DFT results

Crystal  Space group  System  Method  Remark  Specific surface energy [J/m^2]
(211) intermetallic ZrNi2 surface  Fd-3m  without spin polarization  r2SCAN meta-GGA  perhaps lowered by a distortion  2.13
LiMn3O6  I41/amd  (001) surface  r2SCAN meta-GGA  -  0.64
(20-1) Ag2HgSnTe2Se2 surface  C2  -  r2SCAN+rVV10  perhaps lowered by a distortion  0.37
CaGaGe (calcium gallium germanide)  P6_3/mmc  (10-13) face  r2SCAN meta-GGA  -  0.78